First-principles data

Compound  Space group  System  Theory  Remark  Result
clean TiSi₂(001) with the C54 structure  -  reaction EtOH → C2H5O* + H* (by C-H scission, with further changes of bonds; EtOH = ethanol), 1.57 nm² cell  r²SCAN+rVV10  the slab has a lower form  q_Bader of the reacting Ti atom at the transition state 1.41 e; q_Bader of the reacting C atom at the transition state 0.23 e; q_Bader of the reacting H atom at the transition state -0.31 e
HfAl  Cmcm, orthorhombic  Hf_Al antisite paired with an Al interstitial, lowest such form found  RPBE + dilute-defect thermodynamics  not checked against measurements  effective formation energy at 300 °C in the stoichiometric crystal 3.71 eV; effective formation energy at 300 °C with 0.2 at.% excess Al 4.31 eV; effective formation energy at 300 °C with 0.2 at.% excess Hf 3.12 eV
low-density a-InGaZnO₄ (ρ = 4.75 g/cm³)  -  O atom (bonded to 3 In at 2.06 to 2.18 Å), defect-free, quenched sample 6  LAK on r²SCAN geometries  such values missed their lab check; a learned potential made the glass  ¹⁷O quadrupolar coupling constant C_Q 2.64 MHz
gas-phase dissociative ionization e⁻ + Mo(EtCp)2H2 → Mo(EtCp)H2⁺ (rearranged) + EtCp + 2 e⁻  -  -  PBE0-D3(BJ)//ωB97X-D3(BJ)  not checked against measurements  thermodynamic threshold energy at 0 K 11.24 eV
clean (0001) facet of Ru  -  bis(tert-butylimido)bis(dimethylamido)molybdenum adsorbed, 1.57 nm² cell  RPBE//r²SCAN+rVV10  not checked against measurements  molecular adsorption energy, E(surface + molecule) − E(surface) − E(molecule) 0.56 eV
unimolecular gas-phase decomposition of InH(NH₂) to InH + NH₂  -  -  B2GP-PLYP-D3(BJ)//ωB97X-D3(BJ)  not checked against measurements  bond strength (BDE, 0 K) 1.61 eV
gas-phase dissociative electron attachment e⁻ + Ga(vinyl)3 → Ga(vinyl)2 + C2H3⁻  -  -  PBE0-D3(BJ)//ωB97X-D3(BJ)  not checked against measurements  thermodynamic threshold energy at 0 K 3.00 eV
gas-phase reaction Hf(MeCp)2Me(OMe) + H2O → Hf(MeCp)2(OH)(OMe) + CH4  -  -  transition-state theory on ωB97M(2)//PBE0-D3(BJ)  not checked against measurements; the barrier from the reactants' complex may be much higher  log10 of the rate per molecule in s⁻¹ at a co-reactant partial pressure of 100 Pa and 200 °C -4.8; log10 of the rate per molecule in s⁻¹ at a co-reactant partial pressure of 100 Pa and 300 °C -3.6; log10 of the rate per molecule in s⁻¹ at a co-reactant partial pressure of 100 Pa and 400 °C -2.8
amorphous oxide with a metal composition of In:Ga:Zn = 1:3:2  -  O atom (of those within 4 Å) whose 1s level changes most at an O vacancy (charge +2)  LAK with a full core hole on r²SCAN geometries  such values missed their lab check; a learned potential made the glass; some sites include a lasting rearrangement of the glass  arithmetic mean of the oxygen K-edge onsets of 16 sites (defined at 0.25 Mb, 1 eV spectral broadening, energy axis calibrated with the measured ZnO peak) 532.09 eV; minimum O K-edge absorption onset over 16 sites (cross-section threshold 0.25 Mb, 1 eV broadening, calibrated to the measured ZnO peak) 531.23 eV; upper end of the range of oxygen K-edge onsets across 16 sites (defined at 0.25 Mb, 1 eV spectral broadening, energy axis calibrated with the measured ZnO peak) 532.87 eV; spread (1 s.d.) of the X-ray absorption onset at the oxygen K edge among 16 sites 0.45 eV; site-averaged oxygen K-edge X-ray absorption onset for the 5 atoms bound to 2 gallium and 1 zinc (taken at 0.25 Mb after 1 eV broadening and calibration to the experimental peak of ZnO) 531.86 eV; site-averaged O K-edge XANES onset energy (3 sites with 3 Ga nearest neighbors, 0.25 Mb cross-section criterion, 1 eV broadening, energy scale aligned with the measured ZnO peak) 532.31 eV
AlMe3 adsorbed on TiN(111), with a full layer of NH in the places of the next N  -  coverage 1.08 per nm², intact  vdW-DF2  an idealized termination  shortest adsorbate–surface Al–N distance 2.17 Å
CO adsorbed on Al-terminated Al3Ta(110)  -  -  rev-vdW-DF2  -  vibrational zero-point energy change accompanying adsorption 0.06 eV; net charge of the adsorbed species by Bader analysis -0.73 e; work function shift on adsorption at 1 adsorbate per 1.4 nm² 0.20 eV; top harmonic vibrational frequency of the adsorbed species 1808 cm⁻¹
the aqueous cleavage of the Si-O bond of Si(OH)3-OH by F⁻ with NH4⁺  -  3 further explicit waters, etchant at 1 mol/L, its parts already together, associative path  PBE0-D3(BJ)/SMD//B3LYP-D4  this method missed its lab check  ΔG of the reactant complex vs. separated reactants (25 °C) 6.8 kJ mol⁻¹; free energy of the Si–F bond-forming transition state TS1 relative to the isolated reactants at 25 °C 45.9 kJ mol⁻¹; ΔGIM relative to the sum of the isolated reactants (adduct intermediate, T = 25 °C) 27.2 kJ mol⁻¹; G(TS2) − G(separated reactants) for Si–O bond breaking with H transfer at 25 °C 56.9 kJ mol⁻¹; Gibbs free energy of the product complex relative to the separated reactants at 25 °C 20.3 kJ mol⁻¹
amorphous Hf2Si2O5N2  -  reaction Hf-O + HF → Hf-F + H-O of one molecule with one Hf-O bond, at one 1.89 Å bond picked as typical, with the attacked Hf bonded to 3 O and 2 N, and the leaving O to 1 Si and 1 Hf at an angle of 157° to the bond  PBE0-D3(BJ) on r²SCAN+rVV10 geometries  barely checked against measurements; a learned potential made the glass; probably about 0.2 eV too low, to judge by coupled cluster on molecules; the search is unsure in glasses with a metal; the attacked bond doesn't fully break  energy of the activated complex relative to the free gas and the bare glass 0.47 eV; activation barrier ΔE‡ referenced to the molecule's most stable precursor state at the bond 0.95 eV
Al₂O₃-on-Al₀.₂₅Ga₀.₇₅N heterostructure with (0001) substrate orientation  -  O atom (bonded to 3 Al at 1.75 to 1.83 Å; 2.4 Å from the defect's centre; 1.3 Å into the amorphous Al2O3 from the interface at the N face (000-1) of Al0.25Ga0.75N) at an O vacancy (charge 0; 2.9 Å into the amorphous Al2O3 from the interface at the N face (000-1) of Al0.25Ga0.75N) in a stack  HSE06 ΔSCF  atoms' shifts narrowly missed their lab check; one small model of the interface; the glass has partly ordered  XPS binding-energy shift of O 1s from the same atom's defect-free value -0.11 eV
bare NiAl(110)  -  reaction aniline → C6H6N* + H* (by C-H scission), 0.92 nm² cell  rev-vdW-DF2//r²SCAN+rVV10  r2SCAN+rVV10 missed its lab check on barriers  surface reaction barrier starting from the adsorbed state 1.24 eV; energy of the transition state with respect to the separated reactants 0.26 eV
gas-phase oxidative addition Ru(acac)2(CO) + NH3 → RuH(acac)2(NH2)(CO)  -  acac: acetylacetonate  PW6B95-D3(BJ)//ωB97X-D3(BJ)  the same calculation in ωB97M-V missed its lab check on transition metals' reaction enthalpies; a species has a lower, rearranged form; the path may end in a higher isomer of the product  enthalpy of reaction at 298 K 129.9 kJ mol⁻¹
RhSi  Pnma  randomly placed Rh vacancies, 3.0 per 100 lattice sites, or 6% of the Rh sites  PBEsol  -  ρ_calc 7.79 g/cm3; ΔV/V0 vs. the defect-free crystal with equal site count (uncertainty ≥ 0.5 percentage points) -1.5 %
amorphous indium-zinc oxide (1:3 In:Zn)  -  In atom (bonded to 6 O; 2.64 Å from the defect) at interstitial H (charge -1; as H on metal; nearest metals Zn at 1.7 Å, Zn at 1.7 Å, In at 2.6 Å, Zn at 2.8 Å and Zn at 3.0 Å)  r2SCAN  not checked against measurements; a learned potential made the glass; usually not the lowest form at this charge; includes a lasting rearrangement of the glass; without the cell's charged background, about 0.2 eV higher per unit of positive charge; with the core hole its sign may differ  initial-state ΔBE(In 1s) vs. the In mean in the defect-free film 0.14 eV; initial-state ΔBE(In 1s) vs. the same atom without the defect 0.03 eV
single W atom on suspended graphene with a one-ring pore (six C atoms removed) and N substituted at its 6 rim sites  -  where it lands  r²SCAN+rVV10  -  Bader effective charge of W, positive for electron loss 1.39 e; shortest tungsten–nitrogen distance 2.08 Å
(Fe_Ti–V_O) defect associate at the 180° domain wall lying in the (100) plane of tetragonal BaTiO₃  -  with a and b clamped to SrTiO3, charge +1, defect at (0.5, 0.5, 0.5) and (0.5, 0.5, 0) of the non-polar parent's cell, one defect per 65 Å² of wall, wall moving held flat  LDA on r²SCAN+rVV10 geometries  not checked against measurements; the defect partly reverses its neighbours; uncorrected for its images' field, which can attract the wall; may not be converged with the cell's length  migration barrier for the domain-wall step through the defect, easier direction 0.167 eV; energy barrier for the domain wall to step through the defect in the harder direction 0.169 eV; largest overall uphill energy for the domain wall to get past the defect, easier of the two directions 0.380 eV; maximum cumulative energy rise as the domain wall passes the defect, harder direction 0.406 eV
surface-hydroxylated m-HfO₂(-111) (2.3 OH_t and 2.3 OH_br per nm²)  -  C atom (bonded to 2 H and 2 C; one of 2 alike) of intact adsorbed butanal, coverage 0.76 per nm²  PBEsol ΔSCF on r²SCAN+rVV10 geometries  not checked against measurements; a bond of the surface opens  core-level C 1s binding-energy shift (relative to C bonded to 2 H and 2 C in gaseous butanal, 1.52 and 1.52 Å from its heavy neighbours) -1.21 eV
the reaction CH2CN* + O* → CHCN* + OH* on Ni(111)  -  -  r²SCAN+rVV10//rev-vdW-DF2  the same calculation in rev-vdW-DF2 missed its lab check  ETS − EIS, with the reactants adsorbed separately as the initial state 1.20 eV
N₂H₄ at the mono-H-terminated Si(111) surface, one H per topmost Si  -  coverage 0.87 per nm², intact  rev-vdW-DF2//r²SCAN+rVV10  not checked against measurements  Ead (negative values indicate attraction to the surface) -0.21 eV
interstitial H in amorphous In-Ga-Zn oxide (In:Ga:Zn = 3:1:1)  -  168-atom sample no. 5, Fermi level at the conduction band minimum, against ½H2  r2SCAN  a learned potential made the glass; not checked against measurements; includes a lasting rearrangement of the glass  formation energy E_f at the most favorable site for OH with two neighboring trapped electrons at charge -1 0.12 eV